Calculated properties

[r²SCAN] gallium zinc oxide (amorphous, 1 Ga per 1 Zn), O atom (bonded to 1 Ga and 2 Zn; to 1 Ga and 3 Zn without the defect; 3.74 Å from the defect) at interstitial H (charge -1; as a hydroxyl; nearest metals Zn at 2.4 Å, Ga at 2.5 Å, Ga at 2.6 Å, Zn at 2.7 Å and Ga at 3.0 Å) (remark: not checked against measurements; a learned potential made the glass; metals trap two of the electrons; includes a lasting rearrangement of the glass; without the cell's charged background, about 0.2 eV higher per unit of positive charge; with the core hole its sign may differ): initial-state chemical shift of the O 1s binding energy from its mean in the defect-free film = -0.36 eV, initial-state O 1s core-level binding energy shift relative to the same atom in the defect-free structure = -0.19 eV
[r²SCAN] amorphous indium gallium zinc oxide with an atomic ratio of In:Ga:Zn = 3:2:1, O atom (neighbours Ga at 1.84 Å (which has 4 O), In at 2.12 Å (5 O), In at 2.21 Å (6 O); 2.47 Å from the defect) at an O vacancy (charge 0; the missing O was bonded to 2 In and 2 Ga; nearest metals Ga at 1.7 Å, Ga at 1.8 Å, In at 2.0 Å, In at 2.4 Å and In at 3.5 Å) (remark: not checked against measurements; a learned potential made the glass; includes a lasting rearrangement of the glass; with the core hole its sign may differ): initial-state chemical shift of the O 1s binding energy from its mean in the defect-free film = 0.50 eV, initial-state O 1s core-level binding energy shift relative to the same atom in the defect-free structure = 1.04 eV
[r²SCAN] indium zinc oxide (amorphous, 1 In per 1 Zn), O atom (bonded to 2 In and 2 Zn; 3.49 Å from the defect) at interstitial H (charge -1; as H on metal; nearest metals In at 1.8 Å, In at 2.7 Å, Zn at 2.9 Å, In at 2.9 Å and Zn at 3.5 Å) (remark: not checked against measurements; a learned potential made the glass; the structure isn't a minimum in HSE06; usually not the lowest form at this charge; without the cell's charged background, about 0.2 eV higher per unit of positive charge; with the core hole its sign may differ): initial-state chemical shift of the O 1s binding energy from its mean in the defect-free film = -0.08 eV, initial-state O 1s core-level binding energy shift relative to the same atom in the defect-free structure = -0.16 eV
[r²SCAN] indium gallium oxide (amorphous, 1 In per 1 Ga), O atom (bonded to 1 In and 2 Ga; 3.45 Å from the defect) at an O vacancy holding two H (charge 0; as two H on metals; the missing O was bonded to 2 In and 2 Ga; nearest metals Ga at 2.2 Å, Ga at 2.2 Å, In at 2.3 Å, In at 2.8 Å and In at 3.4 Å) (remark: not checked against measurements; a learned potential made the glass; with the core hole its sign may differ): initial-state chemical shift of the O 1s binding energy from its mean in the defect-free film = -0.39 eV, initial-state O 1s core-level binding energy shift relative to the same atom in the defect-free structure = 0.09 eV
[r²SCAN] amorphous indium gallium zinc oxide with an atomic ratio of In:Ga:Zn = 1:2:1, O atom (bonded to 1 In and 2 Ga; 3.97 Å from the defect) at an O vacancy with one H 3.9 Å away (charge -1; as H on metal; the missing O was bonded to 1 In and 2 Ga; the metals nearest to the vacant site are In at 1.4 Å, Ga at 1.7 Å, Zn at 2.2 Å, Ga at 2.8 Å and Zn at 3.6 Å) (remark: not checked against measurements; a learned potential made the glass; metals trap two of the electrons, and in HSE06 such forms are almost never as stable as charge +1; without the cell's charged background, about 0.2 eV higher per unit of positive charge; with the core hole its sign may differ): initial-state chemical shift of the O 1s binding energy from its mean in the defect-free film = -0.76 eV, initial-state O 1s core-level binding energy shift relative to the same atom in the defect-free structure = -0.04 eV
[r²SCAN] amorphous indium gallium zinc oxide with an atomic ratio of In:Ga:Zn = 3:1:1, O atom (bonded to 3 In and 1 Ga; 2.74 Å from the defect) at interstitial H (charge +1; as a hydroxyl; nearest metals In at 2.5 Å, Ga at 2.6 Å, In at 2.7 Å, In at 2.7 Å and In at 2.7 Å) (remark: not checked against measurements; a learned potential made the glass; without the cell's charged background, about 0.2 eV higher per unit of positive charge; with the core hole its sign may differ): initial-state chemical shift of the O 1s binding energy from its mean in the defect-free film = 0.18 eV, initial-state O 1s core-level binding energy shift relative to the same atom in the defect-free structure = 0.06 eV
[r²SCAN] amorphous indium gallium zinc oxide with an atomic ratio of In:Ga:Zn = 2:3:1, O atom (bonded to 1 In and 2 Ga; 3.58 Å from the defect) at interstitial H (charge -1; as H on metal; nearest metals Ga at 1.6 Å, Ga at 2.3 Å, Ga at 2.5 Å, Ga at 2.7 Å and Ga at 3.0 Å) (remark: not checked against measurements; a learned potential made the glass; usually not the lowest form at this charge; without the cell's charged background, about 0.2 eV higher per unit of positive charge; with the core hole its sign may differ): initial-state chemical shift of the O 1s binding energy from its mean in the defect-free film = -0.09 eV, initial-state O 1s core-level binding energy shift relative to the same atom in the defect-free structure = -0.04 eV
[r²SCAN] amorphous In-Ga oxide (In:Ga = 1:2), O atom (bonded to 1 In and 3 Ga; 3.48 Å from the defect) at interstitial H (charge +1; as a hydroxyl; nearest metals Ga at 2.3 Å, Ga at 2.5 Å, Ga at 2.6 Å, In at 2.8 Å and In at 2.9 Å) (remark: not checked against measurements; a learned potential made the glass; without the cell's charged background, about 0.2 eV higher per unit of positive charge; with the core hole its sign may differ): initial-state chemical shift of the O 1s binding energy from its mean in the defect-free film = 0.11 eV, initial-state O 1s core-level binding energy shift relative to the same atom in the defect-free structure = 0.12 eV
[r²SCAN] indium gallium oxide (amorphous, 1 In per 5 Ga), O atom (neighbours Ga at 1.81 Å (which has 4 O), Ga at 2.03 Å (6 O), Ga at 2.05 Å (5 O), Ga at 2.19 Å (5 O); 2.34 Å from the defect) at an O vacancy (charge +2; the missing O was bonded to 3 Ga; nearest metals Ga at 2.1 Å, Ga at 2.5 Å, Ga at 2.8 Å, Ga at 3.1 Å and Ga at 3.2 Å) (remark: not checked against measurements; a learned potential made the glass; without the cell's charged background, about 0.2 eV higher per unit of positive charge; with the core hole its sign may differ): initial-state chemical shift of the O 1s binding energy from its mean in the defect-free film = 0.44 eV, initial-state O 1s core-level binding energy shift relative to the same atom in the defect-free structure = 0.44 eV
[r²SCAN] amorphous Ga-Zn oxide (Ga:Zn = 5:1), O atom (bonded to 3 Ga; 2.63 Å from the defect) at interstitial H (charge -1; as H on metal; nearest metals Ga at 1.5 Å, Ga at 2.4 Å, Ga at 2.6 Å, Ga at 3.0 Å and Ga at 3.1 Å) (remark: not checked against measurements; a learned potential made the glass; usually not the lowest form at this charge; without the cell's charged background, about 0.2 eV higher per unit of positive charge; with the core hole its sign may differ): initial-state chemical shift of the O 1s binding energy from its mean in the defect-free film = -0.37 eV, initial-state O 1s core-level binding energy shift relative to the same atom in the defect-free structure = -0.02 eV
[r²SCAN] indium zinc oxide (amorphous, 5 In per 1 Zn), O atom (bonded to 3 In and 1 Zn; 3.01 Å from the defect) at an O vacancy holding one H (charge -1; as H on metal; the missing O was bonded to 4 In; nearest metals In at 1.7 Å, In at 2.4 Å, In at 2.4 Å, In at 2.8 Å and Zn at 3.4 Å) (remark: not checked against measurements; a learned potential made the glass; metals trap two of the electrons, and in HSE06 such forms are almost never as stable as charge +1; without the cell's charged background, about 0.2 eV higher per unit of positive charge; with the core hole its sign may differ): initial-state chemical shift of the O 1s binding energy from its mean in the defect-free film = 0.10 eV, initial-state O 1s core-level binding energy shift relative to the same atom in the defect-free structure = 0.14 eV
[r²SCAN] amorphous indium gallium zinc oxide with an atomic ratio of In:Ga:Zn = 4:1:1, O atom (bonded to 4 In; 3.61 Å from the defect) at an O vacancy holding one H (charge -1; as H on metal; the missing O was bonded to 4 In; nearest metals In at 1.9 Å, In at 1.9 Å, In at 2.2 Å, In at 2.7 Å and In at 3.9 Å) (remark: not checked against measurements; a learned potential made the glass; it may ionize in a larger cell; metals trap two of the electrons, and in HSE06 such forms are almost never as stable as charge +1; without the cell's charged background, about 0.2 eV higher per unit of positive charge; with the core hole its sign may differ): initial-state chemical shift of the O 1s binding energy from its mean in the defect-free film = -0.27 eV, initial-state O 1s core-level binding energy shift relative to the same atom in the defect-free structure = -0.05 eV
[r²SCAN] amorphous In-Ga-Zn oxide (In:Ga:Zn = 1:4:1), O atom (bonded to 1 Ga and 2 Zn; 2.79 Å from the defect) at an O vacancy holding one H (charge +1; as H on metal; the missing O was bonded to 1 In, 1 Ga and 1 Zn; nearest metals Ga at 2.1 Å, Zn at 2.1 Å, In at 2.7 Å, Ga at 2.7 Å and Zn at 3.1 Å) (remark: not checked against measurements; a learned potential made the glass; without the cell's charged background, about 0.2 eV higher per unit of positive charge; with the core hole its sign may differ): initial-state chemical shift of the O 1s binding energy from its mean in the defect-free film = -0.05 eV, initial-state O 1s core-level binding energy shift relative to the same atom in the defect-free structure = 0.03 eV
[r²SCAN] indium gallium oxide (amorphous, 2 In per 1 Ga), O atom (neighbours In at 2.04 Å (which has 5 O), In at 2.09 Å (6 O), In at 2.13 Å (5 O); 2.42 Å from the defect) at interstitial H (charge -1; as H on metal; nearest metals In at 1.8 Å, In at 2.0 Å, In at 3.0 Å, In at 3.4 Å and Ga at 3.5 Å) (remark: not checked against measurements; a learned potential made the glass; usually not the lowest form at this charge; includes a lasting rearrangement of the glass; without the cell's charged background, about 0.2 eV higher per unit of positive charge; with the core hole its sign may differ): initial-state chemical shift of the O 1s binding energy from its mean in the defect-free film = -0.30 eV, initial-state O 1s core-level binding energy shift relative to the same atom in the defect-free structure = -0.52 eV
[r²SCAN] amorphous InGaZnO4 generated with a cooling rate of 3 K/ps, O atom (bonded to 2 Ga and 1 Zn; 3.85 Å from the defect) at interstitial H (charge -1; as a hydroxyl; nearest metals Ga at 2.4 Å, Zn at 2.4 Å, In at 2.5 Å, In at 2.8 Å and Ga at 3.3 Å) (remark: not checked against measurements; a learned potential made the glass; it may ionize in a larger cell; metals trap two of the electrons, and in HSE06 such forms are almost never as stable as charge +1; includes a lasting rearrangement of the glass; without the cell's charged background, about 0.2 eV higher per unit of positive charge; with the core hole its sign may differ): initial-state chemical shift of the O 1s binding energy from its mean in the defect-free film = -0.03 eV, initial-state O 1s core-level binding energy shift relative to the same atom in the defect-free structure = -0.07 eV
[r²SCAN] amorphous In-Zn oxide (In:Zn = 1:2), O atom (bonded to 1 In and 3 Zn; 3.51 Å from the defect) at interstitial H (charge -1; as a hydroxyl; nearest metals Zn at 2.2 Å, Zn at 2.5 Å, Zn at 2.6 Å, In at 2.8 Å and In at 2.9 Å) (remark: not checked against measurements; a learned potential made the glass; it may ionize in a larger cell; metals trap two of the electrons, and in HSE06 such forms are almost never as stable as charge +1; without the cell's charged background, about 0.2 eV higher per unit of positive charge; with the core hole its sign may differ): initial-state chemical shift of the O 1s binding energy from its mean in the defect-free film = -0.07 eV, initial-state O 1s core-level binding energy shift relative to the same atom in the defect-free structure = 0.07 eV
[r²SCAN] amorphous In-Zn oxide (In:Zn = 1:5), O atom (bonded to 2 In and 1 Zn; to 2 In and 2 Zn without the defect; 2.77 Å from the defect) at an O vacancy holding one H (charge +1; as H on metal; the missing O was bonded to 2 In and 1 Zn; nearest metals Zn at 2.0 Å, In at 2.1 Å, In at 2.5 Å, Zn at 2.8 Å and Zn at 3.2 Å) (remark: not checked against measurements; a learned potential made the glass; without the cell's charged background, about 0.2 eV higher per unit of positive charge; with the core hole its sign may differ): initial-state chemical shift of the O 1s binding energy from its mean in the defect-free film = -0.23 eV, initial-state O 1s core-level binding energy shift relative to the same atom in the defect-free structure = 0.33 eV
[r²SCAN] gallium zinc oxide (amorphous, 2 Ga per 1 Zn), O atom (bonded to 3 Ga and 1 Zn; 3.31 Å from the defect) at an O vacancy (charge +2; the missing O was bonded to 2 Ga and 1 Zn; nearest metals Ga at 1.9 Å, Ga at 2.2 Å, Zn at 2.5 Å, Ga at 3.4 Å and Ga at 3.5 Å) (remark: not checked against measurements; a learned potential made the glass; without the cell's charged background, about 0.2 eV higher per unit of positive charge; with the core hole its sign may differ): initial-state chemical shift of the O 1s binding energy from its mean in the defect-free film = 0.56 eV, initial-state O 1s core-level binding energy shift relative to the same atom in the defect-free structure = -0.15 eV
[r²SCAN] amorphous indium gallium zinc oxide with an atomic ratio of In:Ga:Zn = 1:1:4, O atom (bonded to 4 Zn; 3.53 Å from the defect) at interstitial H (charge -1; as a hydroxyl; nearest metals Zn at 2.3 Å, Zn at 2.5 Å, Zn at 2.5 Å, Zn at 2.6 Å and Ga at 2.9 Å) (remark: not checked against measurements; a learned potential made the glass; it may ionize in a larger cell; metals trap two of the electrons, and in HSE06 such forms are almost never as stable as charge +1; includes a lasting rearrangement of the glass; without the cell's charged background, about 0.2 eV higher per unit of positive charge; with the core hole its sign may differ): initial-state chemical shift of the O 1s binding energy from its mean in the defect-free film = 0.08 eV, initial-state O 1s core-level binding energy shift relative to the same atom in the defect-free structure = 0.17 eV
[r²SCAN] amorphous In-Ga-Zn oxide (In:Ga:Zn = 2:1:3), O atom (bonded to 3 In and 1 Ga; 3.48 Å from the defect) at an O vacancy (charge 0; the missing O was bonded to 2 In and 1 Zn; nearest metals In at 2.0 Å, Zn at 2.3 Å, In at 2.6 Å, Zn at 2.6 Å and In at 3.0 Å) (remark: not checked against measurements; a learned potential made the glass; it may ionize in a larger cell; with the core hole its sign may differ): initial-state chemical shift of the O 1s binding energy from its mean in the defect-free film = -0.03 eV, initial-state O 1s core-level binding energy shift relative to the same atom in the defect-free structure = -0.18 eV
[r²SCAN] amorphous In-Ga oxide (In:Ga = 3:1), O atom (bonded to 1 In and 2 Ga; 2.88 Å from the defect) at an O vacancy (charge +2; the missing O was bonded to 2 In and 1 Ga; nearest metals Ga at 2.3 Å, In at 2.5 Å, In at 2.5 Å, Ga at 2.6 Å and In at 2.9 Å) (remark: not checked against measurements; a learned potential made the glass; without the cell's charged background, about 0.2 eV higher per unit of positive charge; with the core hole its sign may differ): initial-state chemical shift of the O 1s binding energy from its mean in the defect-free film = 0.12 eV, initial-state O 1s core-level binding energy shift relative to the same atom in the defect-free structure = -0.29 eV
[r²SCAN] gallium zinc oxide (amorphous, 1 Ga per 2 Zn), O atom (bonded to 1 Ga and 2 Zn; 2.97 Å from the defect) at an O vacancy holding one H (charge +1; as H on metal; the missing O was bonded to 1 Ga and 2 Zn; nearest metals Ga at 1.7 Å, Zn at 1.9 Å, Zn at 3.3 Å, Zn at 3.3 Å and Ga at 3.3 Å) (remark: not checked against measurements; a learned potential made the glass; without the cell's charged background, about 0.2 eV higher per unit of positive charge; with the core hole its sign may differ): initial-state chemical shift of the O 1s binding energy from its mean in the defect-free film = -0.61 eV, initial-state O 1s core-level binding energy shift relative to the same atom in the defect-free structure = -0.05 eV
[r²SCAN] gallium zinc oxide (amorphous, 1 Ga per 5 Zn), O atom (bonded to 4 Zn; 3.78 Å from the defect) at interstitial H (charge +1; as a hydroxyl; nearest metals Zn at 2.4 Å, Zn at 2.6 Å, Zn at 3.1 Å, Ga at 3.1 Å and Zn at 3.1 Å) (remark: not checked against measurements; a learned potential made the glass; without the cell's charged background, about 0.2 eV higher per unit of positive charge; with the core hole its sign may differ): initial-state chemical shift of the O 1s binding energy from its mean in the defect-free film = 0.03 eV, initial-state O 1s core-level binding energy shift relative to the same atom in the defect-free structure = 0.05 eV
[r²SCAN] am-Ga2O3, O atom (bonded to 4 Ga; 3.67 Å from the defect) at interstitial H (charge -1; as a hydroxyl; nearest metals Ga at 2.4 Å, Ga at 2.5 Å, Ga at 2.7 Å, Ga at 3.3 Å and Ga at 3.3 Å) (remark: not checked against measurements; a learned potential made the glass; metals trap two of the electrons; includes a lasting rearrangement of the glass; without the cell's charged background, about 0.2 eV higher per unit of positive charge; with the core hole its sign may differ): initial-state chemical shift of the O 1s binding energy from its mean in the defect-free film = 0.07 eV, initial-state O 1s core-level binding energy shift relative to the same atom in the defect-free structure = -0.23 eV